DFT results

Compound & Symmetry & Functional & Remark & Heat of formation [eV/atom] \\
\hline
tetragonal Rb2HgGeSe4 & #121 & vdW-DF3-opt2 & doubtful: it includes the strain energy of another functional's geometry & -0.70 \\